Calculated properties

DFT-r2SCAN predicts that He trapped at a vacancy of Zr in ZrSi2 (space group Cmcm) (He next to 10 Si) has a lowest of the three local vibrational mode energies of He (host atoms fixed) of 53 meV, a second-lowest of the three local vibrational mode energies of He (host atoms fixed) of 55 meV and a ħω_max of the three He modes (fixed host) of 56 meV.